Computed values

| Compound | Case | Functional | Remark | Result |
|---|---|---|---|---|
| disordered RuO2 layer on Ru(0001), with 3.8 OH per nm² (a model of ruthenium's native oxide) | reaction O-H* + Mo(NtBu)2(NMe2)2 → O-Mo(NtBu)2(NMe2)* + HNMe2 (Mo(NtBu)2(NMe2)2 = bis(tert-butylimido)bis(dimethylamido)molybdenum), supercell area 1.57 nm², p_gas = 10 Pa | transition-state theory on optB88-vdW//r2SCAN+rVV10 | r2SCAN+rVV10 missed its lab check on sticking probabilities; a lower path may exist; includes a change of the surface's moments; its electronic state is in doubt; one patch of a glass that a learned potential made | Arrhenius activation energy referenced to the adsorbed state at 250 °C 0.69 eV; log10 of the rate constant from the adsorbed state in s⁻¹ at 250 °C 6.1 |
| bare W(110) surface | reaction Si2Cl6 → Si(SiCl3)Cl2* + Cl* at a full inhibitor layer of butanethiol (bound by BuSH → C4H9S* + ½ H2; 6.1 per nm²), less one molecule per cell,, supercell area 1.48 nm², p_gas = 10 Pa | transition-state theory on rev-vdW-DF2//r2SCAN+rVV10 | not checked against measurements; from a constrained structure, not a true saddle; the reference layer relaxed to a lower form; the top may be a constrained point on the way into the layer; with estimated vibrations | Arrhenius activation energy referenced to the adsorbed state at 400 °C 1.04 eV; log10 of the rate constant from the adsorbed state in s⁻¹ at 400 °C 4.7; log10(r_fwd / s⁻¹) per site at 400 °C, reverse reaction neglected -5.7 |
| bare Ru(0001) surface | reaction HfCl4 → HfCl4* (between the inhibitors) at a full inhibitor layer of (dimethylamino)dimethyl(octyl)silane (bound by SiMe2(nOct)(NMe2) → SiC12H28N* + ½ H2; 1.9 per nm²), less one molecule per cell,, A = 1.57 nm² per cell | r2SCAN+rVV10 | not checked against measurements; the inhibitors move aside, over an unknown barrier; the reference layer relaxed to a lower form | reaction energy from the separated reactants to the adsorbed products -3.06 eV |
| amorphous Al2O3 with 7.2 OH per nm² | reaction O-[C5H10F3Si]* + MoCl5 → O-MoCl4* + [C5H10F3Si]Cl at a full inhibitor layer of (dimethylamino)dimethyl(3,3,3-trifluoropropyl)silane (bound by SiMe2(C2H4CF3)(NMe2) + H* → SiC5H10F3* + C2H7N; 1.8 per nm²), 1.11 nm² cell | r2SCAN+rVV10 | not checked against measurements; a higher saddle may lie on the way; an unconfirmed saddle; one patch of a glass that a learned potential made; other bonds change too; the slab has a lower form | apparent barrier (transition state vs. separated reactants) 0.44 eV; activation barrier from the adsorbed state 1.30 eV |
| amorphous HfO2 surface with an OH density of 6.7 nm⁻² | tetrakis(dimethylamido)hafnium adsorbed on a full inhibitor layer of (dimethylamino)dimethyl(3,3,3-trifluoropropyl)silane (bound by SiMe2(C2H4CF3)(NMe2) + H* → SiC5H10F3* + C2H7N; 1.7 per nm²), A = 1.19 nm² per cell | ωB97M-V//r2SCAN+rVV10 | not checked against measurements; one patch of a glass that a learned potential made | adsorption energy of the intact molecule, negative when bound -0.90 eV |
| clean TiN(100) surface | reaction Ru(tmm)(CO)3 → Ru(tmm)(CO)2* + CO* (Ru(tmm)(CO)3 = tricarbonyl(trimethylenemethane)ruthenium) at a full inhibitor layer of imidazole (bound by imidazole → C3H3N2* + ½ H2; 3.9 per nm²), less one molecule per cell,, supercell area 1.78 nm², p_gas = 10 Pa | transition-state theory on r2SCAN+rVV10 | not checked against measurements; from a constrained structure, not a true saddle; the inhibitors move aside, over an unknown barrier; the product can fall back, so it assumes a further step that takes 1 s; the top may be a constrained point on the way into the layer; with estimated vibrations | log10 of the site-normalised net rate (s⁻¹) at 150 °C, parallel reactions not considered -0.5; log10 of the site-normalised net rate (s⁻¹) at 250 °C, parallel reactions not considered -2.5; log10 of the site-normalised net rate (s⁻¹) at 350 °C, parallel reactions not considered -4.3 |
| amorphous SiO2 surface with an OH density of 4.1 nm⁻² | reaction [C6H5O]* + Ru(tmm)(CO)3 → [C6H5O]Ru(tmm)(CO)2* + CO (Ru(tmm)(CO)3 = tricarbonyl(trimethylenemethane)ruthenium) at a full inhibitor layer of phenol (bound by phenol + OH* → C6H5O* + H2O; 4.1 per nm²), A = 1.45 nm² per cell | HSE06-D3(BJ)//r2SCAN+rVV10 | not checked against measurements; from a constrained structure, not a true saddle; one patch of a glass that a learned potential made; the slab has a lower form | apparent barrier (transition state vs. separated reactants) 4.27 eV; activation barrier from the adsorbed state 4.81 eV |
| hydroxylated rutile SnO2(110), with 4.7 terminal OH and 4.7 bridging OH per nm² | reaction Ru(dmbd)(CO)3 → Ru(dmbd)(CO)2* + CO (Ru(dmbd)(CO)3 = tricarbonyl(2,3-dimethylbutadiene)ruthenium), 1.29 nm² cell, gas at 10 Pa | transition-state theory on optB88-vdW//r2SCAN+rVV10 | r2SCAN+rVV10 missed its lab check on sticking probabilities; sensitive to the slab's thickness | log10 of the site-normalised net rate (s⁻¹) at 150 °C, parallel reactions not considered -6.7; log10 of the site-normalised net rate (s⁻¹) at 250 °C, parallel reactions not considered -5.5; log10 of the site-normalised net rate (s⁻¹) at 350 °C, parallel reactions not considered -4.7; log10 of the site-normalised net rate (s⁻¹) at 450 °C, parallel reactions not considered -4.1 |
| Si0.5Ge0.5(100)-(2×1) with the dangling bond of each dimer atom saturated by one H | reaction Si-H* + SiH3Cl → Si-Cl* + SiH4, supercell area 1.22 nm², p_gas = 10 Pa | transition-state theory on ωB97M-V//r2SCAN+rVV10 | r2SCAN+rVV10 missed its lab check on sticking probabilities; one random arrangement of the alloy; with estimated vibrations | log10 of the site-normalised net rate (s⁻¹) at 150 °C, parallel reactions not considered -17.3; log10 of the site-normalised net rate (s⁻¹) at 250 °C, parallel reactions not considered -13.7; log10 of the site-normalised net rate (s⁻¹) at 350 °C, parallel reactions not considered -11.3; log10 of the site-normalised net rate (s⁻¹) at 450 °C, parallel reactions not considered -9.5 |
| OH-terminated wurtzite ZnO(0001) with a bridging hydroxyl density of 5.6 nm⁻² | reaction Ru(tmm)(CO)3 → Ru(tmm)(CO)2* + CO (Ru(tmm)(CO)3 = tricarbonyl(trimethylenemethane)ruthenium) at a full inhibitor layer of (dimethylamino)trimethylsilane (bound by SiMe3(NMe2) + H* → SiC3H9* + C2H7N; 2.8 per nm²), supercell area 1.44 nm², p_gas = 10 Pa | transition-state theory on r2SCAN+rVV10 | not checked against measurements; a structure isn't fully relaxed; from a constrained structure, not a true saddle; the polar slab has an unscreened field; with estimated vibrations | log10 A (s⁻¹), reaction from the adsorbed state, 250 °C 12.5; log10 of the rate constant from the adsorbed state in s⁻¹ at 250 °C -18.8 |
| bare Pt(111) surface | reaction MoO2(acac)2 → MoO2(acac)* + acac* (MoO2(acac)2 = bis(acetylacetonato)dioxomolybdenum), supercell area 1.67 nm², p_gas = 10 Pa | transition-state theory on r2SCAN+rVV10 | this method missed its lab check on sticking probabilities; a lower path may exist; a structure isn't fully relaxed; the saddle covers only part of the step; with estimated vibrations | log10 A (s⁻¹), reaction from the adsorbed state, 250 °C 15.4; log10 of the rate constant from the adsorbed state in s⁻¹ at 250 °C -0.3 |
| hydroxylated (-111) surface of monoclinic ZrO2, with 4.5 bridging OH groups per nm² | reaction O-H* + Ru(EtCp)(NC4H4) → O-Ru(NC4H4)* + EtCpH (Ru(EtCp)(NC4H4) = (ethylcyclopentadienyl)(pyrrolyl)ruthenium), supercell area 1.33 nm², p_gas = 10 Pa | transition-state theory on rev-vdW-DF2//r2SCAN+rVV10 | this method missed its lab check on sticking probabilities; a higher saddle may lie on the way | log10 of the rate constant from the adsorbed state in s⁻¹ at 250 °C -3.9 |
| bare C54-TiSi2(001) | (benzene)(1,3-cyclohexadiene)ruthenium adsorbed, 1.57 nm² cell | transition-state theory on rev-vdW-DF2//r2SCAN+rVV10 | not checked against measurements; the adsorbed molecule has a nearly broken bond; the slab has a lower form | Arrhenius E_des for intact molecular desorption at 250 °C 2.94 eV; log10 k_des (k_des in s⁻¹) for desorption of the intact molecule at 150 °C -16.0; log10 k_des (k_des in s⁻¹) for desorption of the intact molecule at 250 °C -9.3; log10 k_des (k_des in s⁻¹) for desorption of the intact molecule at 350 °C -4.8; log10 k_des (k_des in s⁻¹) for desorption of the intact molecule at 450 °C -1.5 |
| bare Cu(110) surface | tetrakis(dimethylamido)hafnium adsorbed on a full inhibitor layer of aniline (bound by aniline → C6H6N* + ½ H2; 3.7 per nm²), A = 1.08 nm² per cell | transition-state theory on r2SCAN+rVV10 | not checked against measurements; with estimated vibrations | Arrhenius E_des for intact molecular desorption at 250 °C 0.68 eV; log10 of the attempt frequency for molecular desorption in s⁻¹ at 250 °C 19.1; log10 k_des (k_des in s⁻¹) for desorption of the intact molecule at 150 °C 11.0; log10 k_des (k_des in s⁻¹) for desorption of the intact molecule at 250 °C 12.5 |
| amorphous MoO3 with an OH density of 4.1 nm⁻², as a model of native Mo oxide | H2O adsorbed on a full inhibitor layer of bis(dimethylamino)dimethylsilane (bound by SiMe2(NMe2)2 + H* → SiC4H12N* + C2H7N; 2.0 per nm²), A = 1.46 nm² per cell | transition-state theory on HSE06-D3(BJ)//r2SCAN+rVV10 | r2SCAN+rVV10 missed its lab check on layers' densities and losses; one patch of a glass that a learned potential made | Arrhenius E_des for intact molecular desorption at 250 °C 0.70 eV; log10 k_des (k_des in s⁻¹) for desorption of the intact molecule at 150 °C 8.2; log10 k_des (k_des in s⁻¹) for desorption of the intact molecule at 250 °C 9.8; log10 k_des (k_des in s⁻¹) for desorption of the intact molecule at 350 °C 10.8; log10 k_des (k_des in s⁻¹) for desorption of the intact molecule at 450 °C 11.6 |
| bare Mo(110) surface | reaction MoCl5 → MoCl4* + Cl* at a full inhibitor layer of (dimethylamino)dimethyl(octyl)silane (bound by SiMe2(nOct)(NMe2) → SiC12H28N* + ½ H2; 2.6 per nm²), supercell area 1.54 nm², p_gas = 10 Pa | transition-state theory on r2SCAN+rVV10 | not checked against measurements; each molecule is taken to wait as the bound ion; from a constrained structure, not a true saddle; the adsorbed precursor is ionized, so this holds only at about one per cell; with estimated vibrations | Arrhenius activation energy referenced to the adsorbed state at 400 °C 1.30 eV; log10 A (s⁻¹), reaction from the adsorbed state, 400 °C 12.0; log10 of the rate constant from the adsorbed state in s⁻¹ at 400 °C 2.2; log10(r_fwd / s⁻¹) per site at 400 °C, reverse reaction neglected 2.2 |